[ωB97X-D3(BJ)] the gas-phase protolysis SiCl(CH3)3 + HI → SiClI(CH3)2 + CH4: length of the reacting Si–C bond in the first reactant = 1.86 Å, MBO(Si–C) for the reacting bond in the first reactant = 1.15, Hirshfeld charge of Si in the first reactant = 0.39 e, internuclear distance of the reacting H–I bond in the second reactant = 1.61 Å, Mayer bond order of the reacting H-I bond in the second reactant = 0.99
[ωB97X-D3(BJ)] intermediate of the gas-phase silylation Ni(CH2CHCH2)Cp + Si2Cl6 → Ni(SiCl3)Cp + SiCl3CH2CHCH2, singlet, whose only reacting bonds are the old Ni-C and the new Ni-Si: distance between the Si and C atoms that become bonded in the reaction = 2.85 Å, bond order (Mayer) of the Si–C bond formed on going from reactants to products = 0.10